Simulation summary

single Hf-for-Rh substitution in the uppermost atomic plane of Rh(100); r2SCAN+rVV10 on rescaled rev-vdW-DF2 geometries (remark: the same calculation in rev-vdW-DF2 missed its lab check on pure metals); substitution energy (Hf taken from solid Hf, Rh returned to solid Rh) -2.71 eV; segregation energy (from the like site 3.7 Å deep, negative if this site is favored) -0.29 eV
H substituting for one Si atom at a depth of 4.9 Å in Ni/Si-terminated NiSi(111), axes b < a < c, H sits at the side of the vacancy, whose formation is included; r2SCAN+rVV10 on rescaled rev-vdW-DF2 geometries (remark: the same calculation in rev-vdW-DF2 missed its lab check on pure metals); substitution energy (H taken from gaseous ½ H2, Si returned to solid Si) 1.62 eV
Ni in place of one Si atom 4.4 Å below the Si-terminated C54-TiSi2(111) surface, axes a < b < c; RPBE on rescaled rev-vdW-DF2 geometries (remark: the same calculation in rev-vdW-DF2 missed its lab check on pure metals; the clean surface is partly reconstructed); substitution energy (Ni taken from ferromagnetic solid Ni, Si returned to solid Si) 0.59 eV
Br_Ru defect 2.3 Å below the Ru(10-11) surface; RPBE on rescaled rev-vdW-DF2 geometries (remark: the same calculation in rev-vdW-DF2 missed its lab check on pure metals; metastable, as the impurity lies over 1 eV lower away from the site); substitution energy (Br taken from gaseous HBr minus ½ H2, Ru returned to solid Ru) 4.94 eV; segregation energy (from the like site 4.4 Å deep, negative if this site is favored) 0.20 eV
Sc in place of one Si atom in the top plane of the Si-terminated CoSi2(111) surface; rev-vdW-DF2 (remark: this method missed its lab check on pure metals; the thin clean slab is slightly more stable with its upper planes slid); substitution energy (Sc taken from solid Sc, Si returned to solid Si) -0.47 eV; segregation energy (from the like site 6.1 Å deep, negative if this site is favored) -0.74 eV
Ag substituting for one Ir atom at a depth of 2.3 Å in Al/Ir-terminated IrAl(110); BEEF-vdW on rescaled rev-vdW-DF2 geometries (remark: the same calculation in rev-vdW-DF2 missed its lab check on pure metals); substitution energy (Ag taken from solid Ag, Ir returned to solid Ir) 1.80 eV; segregation energy (from the like site 4.4 Å deep, negative if this site is favored) -0.56 eV
Ru_Mo defect 4.6 Å below the Mo(100) surface; RPBE on rescaled rev-vdW-DF2 geometries (remark: the same calculation in rev-vdW-DF2 missed its lab check on pure metals); substitution energy (Ru taken from solid Ru, Mo returned to solid Mo) 0.39 eV
P in place of one W atom 4.4 Å below the W(110) surface; r2SCAN+rVV10 on rescaled rev-vdW-DF2 geometries (remark: the same calculation in rev-vdW-DF2 missed its lab check on pure metals); substitution energy (P taken from gaseous PH3 minus 3/2 H2, W returned to solid W) 1.35 eV
Ti_Ir defect 3.8 Å below the Ir(100) surface; BEEF-vdW on rescaled rev-vdW-DF2 geometries (remark: the same calculation in rev-vdW-DF2 missed its lab check on pure metals; the real surface reconstructs, unlike this one); substitution energy (Ti taken from solid Ti, Ir returned to solid Ir) -2.32 eV
In substituting for one Al atom at a depth of 4.9 Å in Al/Sc-terminated Al3Sc(111); r2SCAN+rVV10 on rescaled rev-vdW-DF2 geometries (remark: the same calculation in rev-vdW-DF2 missed its lab check on pure metals); substitution energy (In taken from gaseous InH3 minus 3/2 H2, Al returned to solid Al) -1.72 eV
In substituting for one Al atom at a depth of 4.3 Å in Al/Rh-terminated RhAl(110); RPBE on rescaled rev-vdW-DF2 geometries (remark: the same calculation in rev-vdW-DF2 missed its lab check on pure metals); substitution energy (In taken from gaseous InH3 minus 3/2 H2, Al returned to solid Al) 0.31 eV
substitutional In on one Al site 5.8 Å below the Al-terminated RuAl(100) surface; RPBE on rescaled rev-vdW-DF2 geometries (remark: the same calculation in rev-vdW-DF2 missed its lab check on pure metals); substitution energy (In taken from gaseous InH3 minus 3/2 H2, Al returned to solid Al) 0.44 eV
W substituting for one Mo atom at a depth of 5.0 Å in Si-terminated tetragonal MoSi2(112); RPBE on rescaled rev-vdW-DF2 geometries (remark: the same calculation in rev-vdW-DF2 missed its lab check on pure metals); substitution energy (W taken from solid W, Mo returned to solid Mo) 0.47 eV
B substituting for one Al atom at a depth of 4.1 Å in Al/Co-terminated CoAl(110); r2SCAN+rVV10 on rescaled rev-vdW-DF2 geometries (remark: the same calculation in rev-vdW-DF2 missed its lab check on pure metals; the slab may have a lower magnetic state); substitution energy (B taken from gaseous BH3 minus 3/2 H2, Al returned to solid Al) 1.08 eV
I in place of one Si atom 0.6 Å below the Co/Si-terminated CoSi(100) surface, I relaxes off the site; r2SCAN+rVV10 on rescaled rev-vdW-DF2 geometries (remark: the same calculation in rev-vdW-DF2 missed its lab check on pure metals; the slab may have a lower magnetic state; the clean slab may be magnetic); substitution energy (I taken from gaseous HI minus ½ H2, Si returned to solid Si) 0.56 eV
Cu in place of one Ni atom in the top plane of the ferromagnetic Ni(111) surface; BEEF-vdW on rescaled rev-vdW-DF2 geometries (remark: the same calculation in rev-vdW-DF2 missed its lab check on pure metals); substitution energy (Cu taken from solid Cu, Ni returned to ferromagnetic solid Ni) -0.09 eV; segregation energy (from the like site 4.0 Å deep, negative if this site is favored) -0.27 eV
S in place of one Nb atom in the top plane of the Nb(110) surface, S relaxes off the site; rev-vdW-DF2 (remark: this method missed its lab check on pure metals); substitution energy (S taken from gaseous H2S minus H2, Nb returned to solid Nb) -2.04 eV; segregation energy (from the like site 4.6 Å deep, negative if this site is favored) -1.37 eV
Sn_Pd defect 4.5 Å below the Pd(111) surface; rev-vdW-DF2 (remark: this method missed its lab check on pure metals); substitution energy (Sn taken from solid α-Sn, Pd returned to solid Pd) -2.22 eV
W substituting for one Ti atom at a depth of 5.1 Å in Si/Ti-terminated Ti5Si3(0001); BEEF-vdW on rescaled rev-vdW-DF2 geometries (remark: the same calculation in rev-vdW-DF2 missed its lab check on pure metals); substitution energy (W taken from solid W, Ti returned to solid Ti) 0.97 eV
single Ta-for-Cu substitution in the uppermost atomic plane of Cu(110); BEEF-vdW on rescaled rev-vdW-DF2 geometries (remark: the same calculation in rev-vdW-DF2 missed its lab check on pure metals); substitution energy (Ta taken from solid Ta, Cu returned to solid Cu) 2.42 eV; segregation energy (from the like site 3.7 Å deep, negative if this site is favored) 1.15 eV
Ni substituting for one W atom at a depth of 1.2 Å in Si-terminated tetragonal WSi2(112); RPBE on rescaled rev-vdW-DF2 geometries (remark: the same calculation in rev-vdW-DF2 missed its lab check on pure metals); substitution energy (Ni taken from ferromagnetic solid Ni, W returned to solid W) 0.69 eV; segregation energy (from the like site 5.1 Å deep, negative if this site is favored) -0.60 eV
F in place of one Si atom 2.7 Å below the Si-terminated IrSi(011) surface, axes b < a < c; RPBE on rescaled rev-vdW-DF2 geometries (remark: the same calculation in rev-vdW-DF2 missed its lab check on pure metals); substitution energy (F taken from gaseous HF minus ½ H2, Si returned to solid Si) 5.15 eV; segregation energy (from the like site 4.5 Å deep, negative if this site is favored) 0.48 eV
substitutional Ru on one Al site 2.3 Å below the Al-terminated θ-CuAl2(001) surface; r2SCAN+rVV10 on rescaled rev-vdW-DF2 geometries (remark: the same calculation in rev-vdW-DF2 missed its lab check on pure metals); substitution energy (Ru taken from solid Ru, Al returned to solid Al) -0.19 eV; segregation energy (from the like site 4.7 Å deep, negative if this site is favored) 0.07 eV
Br_Mo in Mo3Si(110) (Si-terminated, site depth 4.1 Å); rev-vdW-DF2 (remark: this method missed its lab check on pure metals); substitution energy (Br taken from gaseous HBr minus ½ H2, Mo returned to solid Mo) 4.49 eV
substitutional H on one Al site 5.3 Å below the Al-terminated Al3Ta(110) surface, H sits at the side of the vacancy, whose formation is included; RPBE on rescaled rev-vdW-DF2 geometries (remark: the same calculation in rev-vdW-DF2 missed its lab check on pure metals); substitution energy (H taken from gaseous ½ H2, Al returned to solid Al) 2.36 eV
Ga_Ta in TaSi2(10-12) (Si-terminated, site depth 1.2 Å), Ga moves off-site on relaxation; rev-vdW-DF2 (remark: this method missed its lab check on pure metals); substitution energy (Ga taken from gaseous GaH3 minus 3/2 H2, Ta returned to solid Ta) 0.13 eV; segregation energy (from the like site 4.2 Å deep, negative if this site is favored) -2.26 eV
Si-terminated NiSi2(111) slab with one Ta atom substituted for Si in its uppermost atomic plane, Ta moves off-site on relaxation; rev-vdW-DF2 (remark: this method missed its lab check on pure metals); substitution energy (Ta taken from solid Ta, Si returned to solid Si) 0.82 eV; segregation energy (from the like site 4.6 Å deep, negative if this site is favored) 0.04 eV
Ge in place of one Si atom in the top plane of the Si-terminated MnP-type RhSi(011) surface, lattice parameters b < a < c; BEEF-vdW on rescaled rev-vdW-DF2 geometries (remark: the same calculation in rev-vdW-DF2 missed its lab check on pure metals); substitution energy (Ge taken from solid Ge, Si returned to solid Si) 0.13 eV; segregation energy (from the like site 4.2 Å deep, negative if this site is favored) -0.53 eV